- trimethylindium on a clean tungsten (110) surface, coverage 0.88 per nm², reacted: split into InCH3 (on W) and 2 × CH3 (on W), 2 In-C bonds opened: r2SCAN+rVV10 shortest interfacial In-W bond, adsorbate In to substrate W 2.79 Å, shortest interfacial C-W bond, adsorbate C to substrate W 2.27 Å, shortest interfacial H-W bond, adsorbate H to substrate W 2.21 Å